Calculated properties

(100)-oriented Pt2ThB2C surface (I4/mmm), 3.8 Å film by SOGGA → work function Φ 4.41 eV
(001)-oriented TiBaS4 surface (C2/c), 11.1 Å film by HSE12 (remark: doubtful: it includes the strain energy of another functional's geometry) → surface energy per unit area 0.25 J/m²
NdNi2B2C (I4/mmm), neutral Nd vacancy, 30-atom cell, from the pure elements by DFT-r2SCAN (remark: doubtful: it includes the strain energy of another functional's geometry) → E_f 3.97 eV
HgSbP (P3m1), S-on-P substitution, 1 in 24 by GAM (remark: doubtful: it includes the strain energy of another functional's geometry) → ΔE_sub 0.49 eV
Ni5PdFeMn3 (Pmm2) by DFT-PBEsol → bulk modulus K 157 GPa
AgCo4Ir3 (P2/m), Mn-on-Co substitution (site 1 of 3), 1 in 16 by DFT-r2SCAN → DOS within ~0.4 eV of EF 0.869 states/eV per atom, spin polarization near the Fermi level -51.65 %, total spin magnetic moment of the cell 40.65 μB, maximum local spin moment 3.908 μB
Sr3RaS4 (Cmmm) by DFT-PBEsol → ε(0) 13.0
(311)-oriented Sn2Ir surface (Fm-3m), 5.7 Å film by r2SCAN+SOC → surface energy per unit area 1.20 J/m²